DFT results

(11-20)-oriented Al1 Ga1 N1 P1 surface [No. 156], 8.7 Å slab by r²SCAN+D3(BJ) -> conduction band minimum below the vacuum level 4.09 eV
wurtzite ZnO [P63mc], (10-10) surface, 11.4 Å film by DFT-PBE -> conduction band minimum below the vacuum level 4.87 eV; vs experimental value: electron affinity = 4.6 eV (single crystal, (10-10) face, sputtered and annealed, extrapolated to time zero after annealing, ARUPS)
(111)-oriented Mg3 P2 surface [No. 224], 13.8 Å slab by HSE06@PBE -> conduction band minimum below the vacuum level 2.56 eV
FeSbS [P21/c], (010) surface, 11.7 Å film by DFT-PBEsol (remark: doubtful) -> conduction band minimum below the vacuum level 4.67 eV